Calculations on Al7ZnBa2 (space group P-4m2, No. 115) with HSE06 yield an energy of formation of -0.28 eV/atom.

With r2SCAN, we obtain for Be3PbTeSSe2 (space group Cm, No. 8) an energy of formation of -0.56 eV/atom.

With HSE06, we obtain for Cs2LaBiS4 (space group P2/m) an energy of formation of -1.42 eV/atom.

With r2SCAN+D3(BJ)-ATM, we obtain for ZrKSbO5 (space group C2/c, No. 15) (remark: doubtful: it includes the strain energy of another functional's geometry) an energy of formation of -2.40 eV/atom.

Calculations on Na3LaO3 (space group Pm-3m) with OFR2 yield an energy of formation of -2.10 eV/atom.

With r2SCAN, we obtain for Ti3Ru4Ta (space group Pmmm) an energy of formation of -0.74 eV/atom.

Calculations on Pt2TaMgSr (space group I-4m2, No. 119) with r2SCAN+SOC yield an energy of formation of -0.63 eV/atom.

With PBEsol, we obtain for Ca2ScWS3O3 (space group P1) an energy of formation of -2.10 eV/atom.

Calculations on PtMgBaGe2 (space group I-4m2, No. 119) with HSE06 yield an energy of formation of -0.65 eV/atom.

Calculations on In3Ga2AsSb4 (space group R3m) with HSE06 yield an energy of formation of -0.24 eV/atom.

Calculations on Rh3Sc2Ge (space group R-3m, No. 166) with r2SCAN yield an energy of formation of -0.93 eV/atom.

Calculations on NaAu3HfTe4 (space group P-43m) with SCAN (remark: doubtful: it includes the strain energy of another functional's geometry) yield an energy of formation of -0.54 eV/atom.

With r2SCAN, we obtain for CaP2 (space group P21/m) an energy of formation of -0.86 eV/atom.

Calculations on CoSi (space group C2/m, No. 12) with RPA@PBEsol (remark: doubtful: it includes the strain energy of another functional's geometry) yield an energy of formation of -0.35 eV/atom. As measured, CoSi (FeSi type, P213) has a formation enthalpy of -24 kcal/mol.

With r2SCAN, we obtain for Ti2LuYN2O4 (space group C2, No. 5) an energy of formation of -2.95 eV/atom.

With PBEsol, we obtain for IrLa (space group P6_3/mmc, No. 194) an energy of formation of -0.62 eV/atom.

Calculations on Ti4PbO9 (space group C2, No. 5) with MACE-MPA-0 (machine-learned potential) yield an energy of formation of -2.92 eV/atom.

Calculations on SnCdGeO4 (space group Pmc2_1, No. 26) with HSE06 yield an energy of formation of -1.24 eV/atom.

Calculations on Sn3S3Se2Te (space group P3m1, No. 156) with optPBE-vdW yield an energy of formation of -0.34 eV/atom.

With HSE06, we obtain for NiAs-type ScTe (space group P6_3/mmc, No. 194) (remark: doubtful: it includes the strain energy of another functional's geometry) an energy of formation of -1.33 eV/atom.

Calculations on ZrSn2S3Te3 (space group P3m1, No. 156) with optB86b-vdW yield an energy of formation of -0.63 eV/atom.

Calculations on FeNaI4 (space group I-4, No. 82) with r2SCAN (remark: not the ground state) yield an energy of formation of -0.86 eV/atom.

With HSE06, we obtain for Mg3Cd (space group Pm-3m) (remark: doubtful: it includes the strain energy of another functional's geometry) an energy of formation of -0.06 eV/atom. When Mg3Cd (P63/mmc) is measured, the formation enthalpy is -22.6 kJ/mol, or -0.0586 eV/atom (298 K).

Calculations on PtCs2H4 (space group I4/mmm, No. 139) with MS2 yield an energy of formation of -0.40 eV/atom.